Calculated properties

- trigonal K3PbMn2Cl9 [P-3m1, #164]: r²SCAN+U+rVV10 volume 28 Å³/atom
- monoclinic Y3Pd4Zn2 [C2/m, #12]: r2SCAN volume 20 Å³/atom
- rhombohedral La7OsBr12 [R-3, #148]: r²SCAN+rVV10 volume 35 Å³/atom
- TaFeRu2 [P4/mmm]: r2SCAN volume 15 Å³/atom